With transition-state theory on optB88-vdW//r2SCAN+rVV10 (no better than guessing on published processes), we obtain for the initial uptake of bis(tert-butylimido)bis(dimethylamido)molybdenum after the inhibitor butylphosphonic acid (100 Pa; a layer with a one-molecule gap in each cell wherever it stays) on Mo(110) (clean) vs. a-SiO₂ (4.1 OH nm⁻²) (partial pressure of the precursor: 10 Pa) (remark: r2SCAN+rVV10 missed its lab check on sticking probabilities; first steps on ideal surfaces, not a film's selectivity; one patch of a glass that a learned potential made; the slab has a lower form; this approach missed its lab check on selectivity; uptake on Mo(110) may be too low; uptake on SiO2 is rough) a base-10 logarithm of the uptake rate on Mo(110) relative to SiO₂ at 150 °C of -53.7 and a base-10 logarithm of the uptake rate on Mo(110) relative to SiO₂ at 250 °C of -43.4.